With r2SCAN+U, we obtain for Ti$_{2}$WO$_{6}$ (P2/m, no. 10) a ΔE$_{f}$ of -2.8 eV per atom. With r2SCAN, we obtain for MoGa$_{2}$Si (Cmcm, no. 63) a ΔE$_{f}$ of -0.1 eV per atom. Calculations on PAt3O4 (R3) with r2SCAN+rVV10 yield a ΔE$_{f}$ of -0.9 eV per atom. Calculations on Sr$_{9}$Ni$_{3}$O$_{14}$ (Pmmm, no. 47) with r2SCAN yield a ΔE$_{f}$ of -2.4 eV per atom. With r2SCAN, we obtain for Ti$_{4}$In$_{3}$B$_{2}$ (Cmmm, no. 65) a ΔE$_{f}$ of -0.5 eV per atom. Calculations on ZrN (P6$_{3}$/mmc, no. 194) with r2SCAN yield a ΔE$_{f}$ of -1.9 eV per atom. As measured, ZrN (Fm-3m) has a formation enthalpy of -87 kcal/mol (298 K). With r2SCAN+rVV10, we obtain for ZrWO$_{5}$ (Cc, no. 9) a ΔE$_{f}$ of -2.9 eV per atom. Calculations on LiSm2YTe5 (Cmc21) with r2SCAN yield a ΔE$_{f}$ of -1.6 eV per atom. With r2SCAN, we obtain for Sr$_{2}$Bi$_{2}$O$_{7}$ (Imma, no. 74) a ΔE$_{f}$ of -1.9 eV per atom. Calculations on TiIrF$_{5}$ (C2/m, no. 12) with r2SCAN+U+rVV10 yield a ΔE$_{f}$ of -2.8 eV per atom. Calculations on PdPt$_{2}$Au (P2/m, no. 10) with r2SCAN yield a ΔE$_{f}$ of 0.0 eV per atom. Calculations on Hf$_{4}$Mo (P2$_{1}$3, no. 198) (spin polarisation off) with r2SCAN yield a ΔE$_{f}$ of 0.1 eV per atom. Calculations on YRu3P4 (P21/m) (no spin) with r2SCAN+rVV10 yield a ΔE$_{f}$ of -0.9 eV per atom. Calculations on Y$_{2}$TaS$_{5}$ (Pnma, no. 62) with r2SCAN+rVV10 yield a ΔE$_{f}$ of -1.9 eV per atom. Calculations on double perovskite RuNiLa2O6 with r2SCANh yield a ΔE$_{f}$ of -2.6 eV per atom. Calculations on Ge3MoN4 (R3m) with r2SCAN yield a ΔE$_{f}$ of -0.1 eV per atom. Calculations on Ba$_{2}$WPN$_{5}$ (P-1, no. 2) with r2SCAN yield a ΔE$_{f}$ of -1.0 eV per atom. Calculations on Si$_{2}$Bi$_{2}$Se (P-3, no. 147) with r2SCAN+rVV10 yield a ΔE$_{f}$ of -0.1 eV per atom. With r2SCAN, we obtain for Zn$_{2}$TiMoN$_{4}$ (P-3m1, no. 164) a ΔE$_{f}$ of -0.7 eV per atom. With r2SCAN+rVV10, we obtain for CoAl$_{2}$Se$_{4}$ (P2$_{1}$/c, no. 14) a ΔE$_{f}$ of -0.8 eV per atom. With r2SCAN, we obtain for FeIr3 (I4/mmm) a ΔE$_{f}$ of -0.1 eV per atom. Calculations on SnGeC (P-3m1, no. 164) with r2SCAN yield a ΔE$_{f}$ of 0.2 eV per atom. With r2SCAN+U, we obtain for VSi$_{2}$B$_{2}$O$_{8}$ (P-3, no. 147) a ΔE$_{f}$ of -2.8 eV per atom. With r2SCAN+rVV10, we obtain for InAlSnO$_{4}$ (Pnma, no. 62) a ΔE$_{f}$ of -2.1 eV per atom. With r2SCAN, we obtain for TiSi$_{2}$N$_{4}$ (P6$_{3}$mc, no. 186) a ΔE$_{f}$ of -1.3 eV per atom. With r2SCAN, we obtain for BaTiAs$_{2}$ (P2$_{1}$/m, no. 11) a ΔE$_{f}$ of -1.1 eV per atom. Calculations on ScAlSiO$_{5}$ (Pnnm, no. 58) with r2SCAN yield a ΔE$_{f}$ of -3.3 eV per atom. Calculations on Ba$_{2}$SmMgN$_{3}$ (Cm, no. 8) with r2SCAN yield a ΔE$_{f}$ of -0.9 eV per atom. With r2SCAN, we obtain for Bi4IrO9 (R-3c) a ΔE$_{f}$ of -1.1 eV per atom. With r2SCAN, we obtain for NbTcP$_{2}$ (P-6m2, no. 187) a ΔE$_{f}$ of -0.8 eV per atom. With r2SCAN+U, we obtain for double perovskite WMnCa2O6 a ΔE$_{f}$ of -2.8 eV per atom. Calculations on CaAg$_{2}$VO$_{4}$ (P-1, no. 2) with r2SCAN+U yield a ΔE$_{f}$ of -1.9 eV per atom.